1. SbBO4 (I-4): r²SCAN+rVV10 magnetic moment 0.00 μB/atom
2. Tl5Se4 (P-3m1): r²SCAN magnetic moment 0.00 μB/atom